formula & space group & case & functional & remark & mean electron mass [m_e] & measured \\
\hline
monoclinic C$_4$H$_4$O$_2$ & P2$_1$, monoclinic & under an applied pressure of 2 GPa & SOGGA11 & - & 2.24 & - \\
orthorhombic B$_7$N$_3$P$_3$As & Imm2, orthorhombic & - & DFT (r2SCAN) & - & 0.30 & - \\
hexagonal CdNaCO$_3$F & P$\bar{6}$m2, hexagonal & - & BLYP & - & 0.42 & - \\
B2 BaS & - & under an applied pressure of 1.5 GPa & DFT (r2SCAN) & - & 0.38 & - \\
tetragonal ScCuTe$_2$ & P$\bar{4}$m2, tetragonal & - & TASK & - & 1.02 & - \\
MgPb3Se2Te2 & R3m & -3% biaxial strain in the (10-10) plane & DFT (PBEsol) & - & 0.19 & - \\
beta-GaS & - & -1.5% uniaxial deformation along [11$\bar{2}$0] & rev-vdW-DF2 & - & 0.40 & - \\
trigonal CaSbAsO$_6$ & P312, trigonal & - & SCAN & - & 0.42 & - \\
LuBiC3N6 & R3 & +2% biaxial strain in the (0001) plane & HLE16 & - & 1.30 & - \\
trigonal Bi$_2$AcLi$_3$ & P$\bar{3}$m1, trigonal & - & DFT (r2SCAN) & - & 0.29 & - \\
tetragonal Hf$_2$CaSrO$_6$ & P4/mmm, tetragonal & - & DFT (r2SCAN) & - & 0.50 & - \\
chalcopyrite-type ZnSiP$_2$ & - & -1.6% (001) biaxial strain & DFT (LDA) & - & 0.31 & unstrained ZnSiP2 (I-42d): electron mass = 0.11 m_e \\
SnSe & - & 2D sheet & DFT (PBEsol) & doubtful & 0.09 & - \\
monoclinic Zn$_2$PbHgS$_3$Se & Cm, monoclinic & lattice parameters set to CdHgZn$_2$S$_3$Se values & DFT (PBEsol) & doubtful: the gap is so narrow that the bands may be inverted & 0.20 & - \\
trigonal Al$_6$ScBP$_8$ & P3m1, trigonal & - & MGGAC & doubtful & 3.76 & - \\
Zr2SnS2Se4 & P3m1 & - & r²SCAN+D3(BJ) & - & 0.48 & - \\
wurtzite LiBr & - & - & DFT (PBEsol) & - & 0.39 & - \\
tetragonal TiHfO$_4$ & P$\bar{4}$m2, tetragonal & lattice parameters set to HfSnO$_4$ values & DFT (PBEsol) & doubtful & 1.10 & - \\
monoclinic SbAlCl$_6$ & C2/m, monoclinic & - & vdW-DF-C09 & doubtful & 2.45 & - \\
Al3B5N8 & P-6m2 & - & DFT (LDA) & - & 1.07 & - \\
orthorhombic Si$_2$CN$_4$ & Aea2, orthorhombic & - & GFN1-xTB (tight binding) & - & 1.60 & - \\
C8O4S2 & Pca21 & - & rVV10 & - & 4.31 & - \\
rhombohedral WYbMg$_2$O$_6$ & R3, rhombohedral & - & DFT (r2SCAN) & - & 1.98 & - \\
triclinic CH$_7$Ga$_3$O & P$\bar{1}$, triclinic & -3.6% (010) biaxial strain & r²SCAN+D3(BJ) & doubtful & 2.94 & - \\